DFT results

## Tb3Zn11 in Immm
r2SCAN results
colour CIELAB (L*): 80
colour CIELAB (a*): 4
colour CIELAB (b*): -1
colour CIELAB (C*): 4

## rhodium zinc germanide Rh4Zn3Ge in R-3m
r2SCAN results
colour CIELAB (L*): 76
colour CIELAB (a*): -2
colour CIELAB (b*): 0.00
colour CIELAB (C*): 2

## LiSc2SnO in P4/mmm
r2SCAN results
colour CIELAB (L*): 69
colour CIELAB (a*): 2
colour CIELAB (b*): -1
colour CIELAB (C*): 2

## Zr4CN3 in Pm-3m
r2SCAN results
colour CIELAB (L*): 88
colour CIELAB (a*): -7
colour CIELAB (b*): 69
colour CIELAB (C*): 70

## Zr-W-Al compound ZrWAl in Imma
r2SCAN results
colour CIELAB (L*): 80
colour CIELAB (a*): 0.00
colour CIELAB (b*): 5
colour CIELAB (C*): 5

## La-Ru-Ag compound La8RuAg2 in C2/m
r2SCAN results
colour CIELAB (L*): 83
colour CIELAB (a*): 0.00
colour CIELAB (b*): 4
colour CIELAB (C*): 4

## magnesium gold zinc germanide Mg2Au4ZnGe in R-3m
r2SCAN results
colour CIELAB (L*): 89
colour CIELAB (a*): -1
colour CIELAB (b*): -2
colour CIELAB (C*): 2

## lanthanum palladium arsenide La2Pd8As in Amm2
r2SCAN results
colour CIELAB (L*): 80
colour CIELAB (a*): 1
colour CIELAB (b*): 4
colour CIELAB (C*): 4

## NiAs-type ScTe
r²SCAN+rVV10 results
colour CIELAB (L*): 55
colour CIELAB (a*): 7
colour CIELAB (b*): -3
colour CIELAB (C*): 7

## rhodium zinc germanide RhZnGe in P4/nmm
r2SCAN results
colour CIELAB (L*): 67
colour CIELAB (a*): 6
colour CIELAB (b*): -5
colour CIELAB (C*): 8

## zirconium aluminum arsenide Zr2AlAs in Amm2
r2SCAN results
colour CIELAB (L*): 74
colour CIELAB (a*): 0.00
colour CIELAB (b*): 4
colour CIELAB (C*): 4

## Ca4PdIn3 in P4/mmm
r2SCAN results
colour CIELAB (L*): 83
colour CIELAB (a*): 4
colour CIELAB (b*): 13
colour CIELAB (C*): 13

## Ca-Au-Al compound Ca2Au7Al3 in P2/m
r2SCAN results
colour CIELAB (L*): 85
colour CIELAB (a*): 3
colour CIELAB (b*): 15
colour CIELAB (C*): 15

## Hf3Ni2Zn in P4/mmm
r2SCAN results
colour CIELAB (L*): 75
colour CIELAB (a*): 2
colour CIELAB (b*): 4
colour CIELAB (C*): 5

## Y-Rh-Ga compound Y3Rh2Ga9 in Immm
r2SCAN results
colour CIELAB (L*): 80
colour CIELAB (a*): 2
colour CIELAB (b*): 2
colour CIELAB (C*): 3

## AgTeSe2 in I4/mmm
r2SCAN results
colour CIELAB (L*): 95
colour CIELAB (a*): -1
colour CIELAB (b*): 6
colour CIELAB (C*): 6